First-principles data

Q: What does LAK on r2SCAN geometries give for an In atom (bonded to 6 O at 2.10 to 2.24 Å) in amorphous In-Ga oxide (In:Ga = 2:1) (defect-free, quenched sample 1) (remark: such values missed their lab check, which had only other elements; a learned potential made the glass; the sign means little, as η is near 1)?
A: The quadrupole coupling C_Q of ¹¹⁵In is 111 MHz.

Task: estimate the optB88-vdW//rev-vdW-DF2 result for the reaction Ni(PF3)3* → Ni(PF3)2* + PF3* on Al/Ni-terminated NiAl(110) (remark: the same calculation in rev-vdW-DF2 missed its lab check; an earlier saddle may be higher).
Answer: activation barrier from the adsorbed reactant 0.20 eV

Q: What does HSE06//r2SCAN+rVV10 give for the reaction H2O(g) → O(surface) + H2(g) on germanium (100) surface, initially bare with p(2×2) buckled dimers, with 1.6 × 10¹⁴ O atoms/cm² adsorbed (1.28 nm² surface cell) (remark: r2SCAN+rVV10 missed its lab check on metals; a rebuilt layer, which a real surface needn't reach)?
A: The mean reaction energy (from zero up to this coverage) is 0.26 eV.

Q: What does r2SCAN on r2SCAN+rVV10 geometries give for a C atom (in a molecule with no bond to the surface; bonded to 3 H and Si; one of 3 alike) of intact adsorbed trimethyl(pyrrolidino)silane on α-cristobalite SiO<sub>2</sub>(101) surface with 4.9 single silanol groups per nm² (0.61 nm⁻² coverage)?
A: The Bader charge of C (ground state) is -0.81 e, the Bader charge of C (with the core hole, counting its charge) is -1.42 e, the adsorbate's gain of Bader electrons with the core hole (which overstates the charge transfer) is 0.05 and the range of the initial-state C 1s shifts over the like atoms (highest less lowest) is 0.20 eV.

Task: estimate the B2GP-PLYP-D3(BJ)//ωB97X-D3(BJ) result for the gas-phase dissociative electron attachment e⁻ + SiH3(dmp) → SiH3⁻ + dmp (dmp: 3-dimethylaminopropyl) (remark: not checked against measurements).
Answer: thermochemical threshold energy at 0 K 2.36 eV

Task: estimate the LAK on r2SCAN geometries result for a Ga atom (with a share of the trapped electrons; neighbours O at 1.90, 1.91 and 1.95 Å; nearest metal In at 2.95 Å; 1.38 Å from the defect) at an O vacancy (charge 0; the missing O was bonded to 3 In and 1 Ga; nearest metals Ga at 1.4 Å, In at 1.9 Å, In at 2.2 Å, In at 2.6 Å and Ga at 3.4 Å) in InGaZnO<sub>4</sub> in the amorphous state (remark: such values missed their lab check; a learned potential made the glass).
Answer: quadrupole coupling C_Q of ⁷¹Ga 15.1 MHz and field-gradient asymmetry η 0.25

Task: estimate the r2SCAN+rVV10 result for a surface Al atom (bonded to 3 O, and to O of the adsorbate; 0.4 Å above the adsorbate-free surface's top heavy atom) beside adsorbed atomic O on clean α-Al<sub>2</sub>O<sub>3</sub>(0001) (0.73 nm⁻² coverage).
Answer: shortest bond length Al-O 1.70 Å, longest bond length Al-O 1.81 Å and bond length Al-O (to the adsorbate) 1.77 Å

Task: estimate the HSE06 on r2SCAN geometries result for a Zn atom (bonded to 4 O; 3.13 Å from the defect) at an O vacancy (charge +2; the missing O was bonded to 2 In, 1 Ga and 1 Zn; nearest metals Zn at 2.0 Å, In at 2.2 Å, Ga at 2.3 Å, In at 2.6 Å and Zn at 3.1 Å) in amorphous In-Ga-Zn-O (In:Ga:Zn = 4:2:3) (remark: such values missed their lab check; a learned potential made the glass).
Answer: quadrupole coupling C_Q of ⁶⁷Zn -16.4 MHz

Q: What does optB88-vdW//rev-vdW-DF2 give for the reaction TaCl5(g) + 9/2 SiH4(g) → TaSi2(s) + 5/2 SiCl2(g) + 9 H2(g) (remark: this method missed its lab check, putting depositions too far uphill)?
A: The electronic reaction energy is 2.30 eV, the reaction free energy with each gas at 1 bar (200 °C) is -1.47 eV, the reaction free energy with each gas at 1 bar (300 °C) is -2.18 eV and the reaction free energy with each gas at 1 bar (400 °C) is -2.90 eV.

Task: estimate the ωB97M-V/SMD//B3LYP-D4 result for the second transition state in the aqueous cleavage of the Si-H bond of Si(OH)-H on an edge of a ten-atom cage cut from silicon and capped with H, as on a (100) face (a cluster model of silicon) by OH⁻ (3 further explicit waters, etchant at 1 mol/L, associative path; at this point: Si-H breaks and 2 H transfers).
Answer: Si-H Wiberg bond order (bond to the leaving group) 0.13, intrinsic atomic orbital charge on the central Si 1.07 e and intrinsic atomic orbital charge on the leaving H -0.42 e

Task: estimate the r2SCAN result for an In atom (bonded to 5 O and 1 H; to 5 O without the defect; 1.94 Å from the defect) at interstitial H (charge -1; as H on metal; nearest metals In at 1.8 Å, In at 2.0 Å, In at 2.9 Å, Zn at 3.0 Å and Zn at 3.0 Å) in amorphous In-Ga-Zn-O (In:Ga:Zn = 1:1:2) (remark: not checked against measurements; a learned potential made the glass; usually not the lowest form at this charge; includes a lasting rearrangement of the glass; without the cell's charged background, about 0.2 eV higher per unit of positive charge; with the core hole its sign may differ).
Answer: initial-state In 1s binding-energy shift (relative to its element's mean in the defect-free film) -0.13 eV and initial-state In 1s binding-energy shift (relative to the same atom without the defect) -0.20 eV

Task: estimate the optB88-vdW//rev-vdW-DF2 result for the reaction Ti(CH3)(Cp)* → Ti(CH3)* + (Cp)* on Al-terminated Al3Ti(110) (remark: the same calculation in rev-vdW-DF2 missed its lab check; the saddle has no imaginary mode on a rigid slab; a much lower path may exist; DFT didn't follow the whole path).
Answer: activation barrier from the adsorbed reactant 1.77 eV

Task: estimate the r2SCAN+rVV10 result for the reaction HCl(g) → Cl(surface) + 1/2 H2(g) on initially bare Cu(100), after adsorbing 11.8 Cl per nm² (1.01 nm² cell) (remark: this method missed its lab check; a rebuilt layer, which a real surface needn't reach).
Answer: mean reaction energy (from zero up to this coverage) -0.90 eV

Task: estimate the r2SCAN result for TiSi2 (space group Fddd) (C54 structure, axes b < a < c, in compression along [010], other stresses relaxed).
Answer: strain energy (at 0.8% compressive strain) 0.9 meV/atom, strain energy (at 2% compressive strain) 5.8 meV/atom, strain energy (at 4% compressive strain) 24.5 meV/atom, strain energy (at 6% compressive strain) 57.6 meV/atom, strain energy (at 8% compressive strain) 106.7 meV/atom and strain energy (at 10% compressive strain) 172.4 meV/atom

Q: What does r2SCAN+rVV10 give for Zn_Ga at the 180° (10-10) domain wall in wurtzite GaN (zigzag IDB* wall, defect charge q = -1, A<sub>wall</sub> = 99 Å² per defect)?
A: The shortest bond of Zn (at its best place at the wall) is 1.98 Å, the Bader charge of Zn (at its best place at the wall) is 1.11 e, the shortest bond of Zn (in its preferred domain) is 2.01 Å and the Bader charge of Zn (in its preferred domain) is 1.12 e.

Q: What does B2GP-PLYP-D3(BJ)//ωB97X-D3(BJ) give for the dissociative ionization channel e⁻ + CF<sub>3</sub>CH<sub>2</sub>OCF<sub>2</sub>CHF<sub>2</sub> → CHF<sub>2</sub>CF<sub>2</sub>O⁺ + CF<sub>3</sub>CH<sub>2</sub> + 2e⁻ (gas phase, rearranged cation) (parent molecule: 1,1,2,2-tetrafluoroethyl 2,2,2-trifluoroethyl ether) (remark: this method's mean absolute error is over its lab check's limit)?
A: The thermochemical threshold energy at 0 K is 11.25 eV.